{"compound": "NaAg₂Cl₃", "space_group": "I4/mmm", "method": "PBEsol", "mean electron mass [electron masses]": 0.29}
{"compound": "TiTa₄W₅", "space_group": "P4/mmm", "method": "r2SCAN", "computed band gap [eV]": 0.0}
{"compound": "MgY₂Zn₃Cd", "space_group": "Cm", "method": "PBEsol", "energy of formation [eV per atom]": -0.3}
{"compound": "AuIn₂", "space_group": "Fm3̄m", "method": "PBEsol", "computed band gap [eV]": 0.0, "experiment": "band gap = 0 eV (a metal, no gap)"}